First-principles data

perovskite SrTiO3:Hf (1 Hf_Ti per 4 f.u.), (001) film coherently strained to LaNiO3, space group P4 by r²SCAN+rVV10 (remark: not checked against measurements; for one orientation of the dopants) → proportion of the valence band edge derived from oxygen states 0.96, proportion of the conduction band edge derived from titanium states 0.96
the gas-phase dissociative ionization e⁻ + isoprene → CH3CCH2⁺ + C2H3 + 2 e⁻, parent molecule: 2-methyl-1,3-butadiene by r²SCAN-D4//ωB97X-D3(BJ) → thermochemical reaction threshold ΔE(0 K) 11.98 eV